Computed values

Cs2SnP2 [Ibam, #72]
functional: DFT (PBE)
enthalpy of formation: -0.40 eV per atom

Hg2GeSiO6 [Pmn21, #31]
functional: DFT (r2SCAN)
enthalpy of formation: -1.56 eV per atom

CeTa2O6 [C2/m, #12]
functional: DFT (PBE)
enthalpy of formation: -2.93 eV per atom

CsCaRh4As4 [P4/mmm, #123]
functional: DFT (r2SCAN)
enthalpy of formation: -0.78 eV per atom

Lu4O5S [P2/m, #10]
functional: DFT (PBE)
enthalpy of formation: -3.24 eV per atom

Hf5Ge3 [P63/mcm, #193]
functional: DFT (r2SCAN)
enthalpy of formation: -0.74 eV per atom

LiVAs [P4/nmm, #129]
functional: DFT (PBEsol)
enthalpy of formation: -0.58 eV per atom

TaNbBi2 [P21/m, #11]
functional: DFT (PBE)
enthalpy of formation: 0.06 eV per atom

MnF4 [I-42m, #121]
functional: r2SCAN+U
enthalpy of formation: -2.41 eV per atom
expt.: MnF4 (phase not stated): formation enthalpy -1108 kJ/mol (298 K)

YGaI6 [R3, #146]
functional: r2SCAN+rVV10
enthalpy of formation: -1.01 eV per atom

Mg2Ti2C [R-3m, #166], spin polarisation off
functional: DFT (r2SCAN)
enthalpy of formation: -0.45 eV per atom

InAlF4 [Ama2, #40]
functional: DFT (PBE)
enthalpy of formation: -2.85 eV per atom

Y(OH)F2·H2O [Pnma]
functional: r2SCAN+rVV10
enthalpy of formation: -2.54 eV per atom

KNaAg2F5 [Pmc21, #26]
functional: DFT (r2SCAN)
enthalpy of formation: -2.00 eV per atom

AgSbCl6 [R-3, #148]
functional: r2SCAN+rVV10
enthalpy of formation: -0.87 eV per atom

D019 Co3Pt [P63/mmc]
functional: DFT (r2SCAN)
enthalpy of formation: -0.12 eV per atom

K2Co5O9 [C2/m, #12]
functional: r2SCAN+U
enthalpy of formation: -1.26 eV per atom

Cs2PdBiAs [Ama2, #40]
functional: DFT (r2SCAN)
enthalpy of formation: -0.57 eV per atom

BaSrSn [P4/nmm, #129]
functional: DFT (r2SCAN)
enthalpy of formation: -0.74 eV per atom

NaBF4 [P6222, #180]
functional: DFT (r2SCAN)
enthalpy of formation: -3.17 eV per atom
expt.: NaBF4 (Cmcm): formation enthalpy -3.1865 eV/atom (298 K)

CrFe2Ge2Sb [Amm2]
functional: DFT (r2SCAN)
enthalpy of formation: 0.09 eV per atom

Te7SCl2 [P1, #1]
functional: r2SCAN+D4
enthalpy of formation: -0.14 eV per atom

GdYN2 [R-3m, #166]
functional: DFT (PBE)
enthalpy of formation: -1.62 eV per atom

CsVF3 [P63/mmc]
functional: PBE+U
enthalpy of formation: -3.02 eV per atom

KPb2F5 [I4/mcm]
functional: DFT (PBE)
enthalpy of formation: -2.38 eV per atom

LiCaH3 [Pnma, #62]
functional: DFT (r2SCAN)
enthalpy of formation: -0.57 eV per atom

ZrVF6 [Fm-3m, #225]
functional: hybrid DFT (HSE06)
enthalpy of formation: -3.70 eV per atom

LiCa2AuO4 [P4/mmm, #123]
functional: DFT (r2SCAN)
enthalpy of formation: -2.10 eV per atom

LuOsGe [P-62m, #189]
functional: DFT (r2SCAN)
enthalpy of formation: -0.63 eV per atom

Cd2Al2Te5 [P1, #1]
functional: DFT (r2SCAN)
enthalpy of formation: -0.57 eV per atom

HoTaOs2 [Fm-3m, #225]
functional: DFT (PBE)
enthalpy of formation: -0.23 eV per atom

Li2PdCl4 [Cmce, #64]
functional: hybrid DFT (HSE06)
enthalpy of formation: -1.38 eV per atom